Computed values

Pnma PtSi(011)/Pnma TaVO5(100) was studied in r2SCAN+rVV10 (remark: this method failed a lab check: work of separation), where its ideal work of separation equals 0.936 J/m^2.
Within r2SCAN+rVV10, Fm-3m MgS(100)/Fm-3m Xe(111) is found to have an ideal work of separation of 0.185 J/m^2, a shortest nearest-neighbor distance across the interface of 3.66 Å and an interface dipole (ID) of 0.327 eV.
Within r2SCAN+rVV10, Pnma SrTa2O6(101)/Fm-3m PbS(111) is found to have an ideal work of separation of 0.905 J/m^2, a shortest nearest-neighbor distance across the interface of 2.52 Å and an interface dipole (ID) of -1.03 eV.
P63/mmc C(0001)/I41/amd TiO2(101), coincidence cell 2 was studied in r2SCAN+rVV10 (remark: this method failed a lab check: work of separation), where its ideal work of separation equals 0.315 J/m^2.
Within r2SCAN+rVV10, P-62m Pd2Si(0001)/P63/mmc Ti2AlN(0001) is found to have an ideal work of separation of 4.65 J/m^2, a shortest nearest-neighbor distance across the interface of 2.56 Å and a contact potential difference of -0.184 eV.
Pbcm CaNb2O4(100)/F-43m InAs(100) was studied in r2SCAN+rVV10, where its ideal work of separation equals 1.08 J/m^2, its shortest nearest-neighbor distance across the interface equals 2.60 Å and its interface dipole (ID) equals -0.288 eV.
Within r2SCAN+rVV10, Pm-3m NbO(100)/Im-3m V(100) is found to have an ideal work of separation of 5.86 J/m^2, a shortest nearest-neighbor distance across the interface of 2.08 Å and a contact potential difference of -0.427 eV.
Within r2SCAN+rVV10, Pm-3m LaMg(111)/Fm-3m HfO2(111), coincidence cell 3 (remark: this method failed a lab check: work of separation) is found to have an ideal work of separation of 1.01 J/m^2.
Pm-3m BaNbO3(100) on Fddd TiSi2(010) was studied in r2SCAN+rVV10, where its ideal work of separation equals 1.80 J/m^2, its shortest nearest-neighbor distance across the interface equals 1.74 Å and its contact potential difference equals -1.90 eV.
Amm2 BaTiO3(010)/I-42d CuAlS2(101) was studied in r2SCAN+rVV10, where its ideal work of separation equals 1.40 J/m^2, its shortest nearest-neighbor distance across the interface equals 1.77 Å and its interface dipole (ID) equals -2.30 eV.
P-3m1 SrMg2As2(10-11)/P63mc BeO(10-10) was studied in r2SCAN+rVV10, where its ideal work of separation equals 0.638 J/m^2, its shortest nearest-neighbor distance across the interface equals 2.21 Å and its interface dipole (ID) equals 0.109 eV.
Within r2SCAN+rVV10, Im-3m Li(100)/I4/mcm Ir3Si(001) is found to have an ideal work of separation of 3.37 J/m^2, a shortest nearest-neighbor distance across the interface of 2.41 Å and a contact potential difference of -2.28 eV.
Within r2SCAN+rVV10, the LiYF4(112)–Sb(0001) interface (remark: this method failed a lab check: a work of adhesion's change between two substrates) is found to have an ideal work of separation of 0.220 J/m^2, a work of adhesion Wad (at most 2γ_metal) of 0.221 J/m^2 and a wetting angle of 105 °.
P63/mmc SrCuAs(0001)/P63/mmc MoSe2(0001) was studied in r2SCAN+rVV10, where its ideal work of separation equals 0.662 J/m^2, its shortest nearest-neighbor distance across the interface equals 3.08 Å and its interface dipole (ID) equals -2.57 eV.
I4/mmm Rb2HgO2(110)/Fd-3m Si(110), coincidence cell 4 was studied in r2SCAN+rVV10, where its ideal work of separation equals 1.83 J/m^2, its shortest nearest-neighbor distance across the interface equals 1.60 Å and its interface dipole (ID) equals -2.93 eV.
Fm-3m Al(111)/P2/c ZnWO4(010) was studied in r2SCAN+rVV10 (remark: this method failed a lab check: work of separation), where its ideal work of separation equals 0.819 J/m^2.